Calculations on SiClF2 adsorbed on Si-terminated Mo5Si3(110) with RPBE//rev-vdW-DF2 (remark: the same calculation in rev-vdW-DF2 missed its lab check) yield a formation energy (against HF(g), SiH4(g), HCl(g) and H2(g)) of -3.18 eV. Calculations on atomic Ni adsorbed on Al/Ni-terminated NiAl(110) precovered with 12.8 Al per nm² (0.94 nm² cell) with RPBE//rev-vdW-DF2 (remark: the same calculation in rev-vdW-DF2 missed its lab check on clean surfaces) yield a formation energy (against Ni(s)) of -1.25 eV and a change in adsorption energy from the clean surface (positive if weaker) of -2.12 eV. Calculations on Ti(cyclo[CCHCHCHCHCH]) adsorbed on N/Ti-terminated TiN(100) with optB88-vdW//rev-vdW-DF2 (remark: the same calculation in rev-vdW-DF2 missed its lab check) yield a formation energy (against Ti(s), CH4(g) and H2(g)) of 6.80 eV. With HISS, we obtain for interstitial O near the interface of SiO2 on Si(001) under 1.5% biaxial compression (6.0 Å into the amorphous SiO2 from interface 1, bonded to 2 Si at charge 0, bonded to 2 Si at charge -2, Fermi level at the VBM of Si, against O2 molecules) (remark: one site in one model; probably a metastable form; not checked against measurements) a formation energy (charge -1) of 1.97 eV. Calculations on CC(CF₃)O_ads on iridium (211) with optB88-vdW//rev-vdW-DF2 (remark: the same calculation in rev-vdW-DF2 missed its lab check) yield a formation energy (against CH4(g), H2O(g), HF(g) and H2(g)) of 4.60 eV. Calculations on (N₂)_i in low-density a-InGaZnO₄ (ρ = 5.53 g cm⁻³) (site: beside a void, form at q = 0: N₂ molecule, metal bonds: none on either N, EC − EF = 0 eV, reference: N₂(g)) with HSE06 (relaxed in HSE06) (remark: a learned potential made the glass; not checked against measurements; without dispersion; one site in one model) yield a formation energy (charge 0) of 0.80 eV. Calculations on oxygen interstitial defect in amorphous In-Ga-Zn oxide of metal composition In:Ga:Zn = 1:2:1 (at a site where it rests at charge 0 as a peroxide ion, with O bonded to Zn at 2.08 Å, Ga at 2.17 Å, In at 2.22 Å, and O bonded to Ga at 2.12 Å, In at 2.18 Å, Fermi level at the conduction band minimum, against ½O2) with HSE06 (relaxed in HSE06) (remark: a learned potential made the glass; not checked against measurements, and a related check on crystals missed; one site in one model; a lower form of another sort isn't counted) yield a formation energy (charge -1) of 0.45 eV. With r²SCAN+rVV10//rev-vdW-DF2, we obtain for SiN adsorbed on Rh(211) (remark: the same calculation in rev-vdW-DF2 missed its lab check; the slab's lower magnetic state isn't used) a formation energy (against NH3(g), SiH4(g) and H2(g)) of -1.75 eV. Calculations on a single water molecule incorporated molecularly or as two hydroxyl groups in amorphous indium gallium zinc oxide (In:Ga:Zn = 2:3:1) (at a site beside a void where it rests at charge 0 as two hydroxyls, with O bonded to In at 2.09 Å, In at 2.21 Å, and O bonded to Zn at 1.94 Å, In at 2.14 Å, Fermi level at the conduction band minimum, against water vapour) with HSE06 (relaxed in HSE06) (remark: a learned potential made the glass; not checked against measurements, and a related check on crystals missed; without dispersion; one site in one model) yield a formation energy (charge 0) of -0.72 eV. With r²SCAN+rVV10//rev-vdW-DF2, we obtain for the ScI₂–ScSi(010) adsorption system (scandium/silicon surface termination, Miller indices in the c < a < b setting) (remark: the same calculation in rev-vdW-DF2 missed its lab check) a formation energy (against Sc(s), HI(g) and H2(g)) of -5.54 eV. With r2SCAN, we obtain for V_O near the a-Al₂O₃/a-InGaZnO₄ interface (with the Fermi level at the a-InGaZnO₄ VBM and O₂ molecules as reference state, 2.5 Å into a-InGaZnO₄ from interface 2, bonds to 1 gallium, 2 indium and 1 zinc) (remark: one site in one model; a nearby site is lower; a lower state of another sort isn't counted; not checked against measurements) a formation energy (charge +1) of 3.32 eV. Calculations on oxygen vacancy near the a-SiO₂/a-InGaZnO₄ interface (model 2) (with the Fermi level at the a-InGaZnO₄ VBM and O₂ molecules as reference state, 1.2 Å into a-InGaZnO₄ from interface 1, bonds to 1 indium and 2 zinc) with HISS (remark: one site in one model; the defect moves or rebonds away from this site; a nearby site is lower; not converged with the cell's size; a lower structure may be missing; not checked against measurements) yield a formation energy (charge +2) of -3.00 eV. Calculations on N_O in amorphous In-Ga oxide (In:Ga = 1:2) (O site originally coordinated by two Ga (1.81, 1.86 Å) and one In (2.06 Å), Fermi level at the CBM, referenced to ½N₂ and ½O₂) with r2SCAN (remark: a learned potential made the glass; not checked against measurements, and a related check on crystals missed; one site in one model) yield a formation energy (charge +1) of 5.68 eV and a formation energy (charge -1) of 4.21 eV. With HSE06 (relaxed in HSE06), we obtain for (N₂)_i in amorphous In–Ga–Zn–O (In:Ga:Zn = 2:2:1) (site: beside a void, form at q = 0: N₂ molecule, metal bonds: none on either N, EC − EF = 0 eV, reference: N₂(g)) (remark: a learned potential made the glass; not checked against measurements; without dispersion; one site in one model) a formation energy (charge 0) of 1.48 eV. With optB88-vdW//rev-vdW-DF2, we obtain for Ru(CH2CHCHCH)(PhEt) adsorbed on Ru(10-15) (PhEt: ethylbenzene) (remark: the same calculation in rev-vdW-DF2 missed its lab check) a formation energy (against Ru(s), CH4(g) and H2(g)) of 7.74 eV. Calculations on the peroxide state of self-trapped holes (charge +2) in amorphous In-Zn oxide with cation ratio In:Zn = 2:1 (on atoms within a few Å of an O site at the top of the valence band, originally bonded to Zn at 1.98 Å, Zn at 1.98 Å, In at 2.09 Å, In at 2.21 Å, Fermi level at the conduction band minimum, against the perfect film) with HSE06 (remark: a learned potential made the glass; not checked against measurements, and a related check on crystals missed; one site in one model) yield a formation energy (charge +2) of 2.41 eV.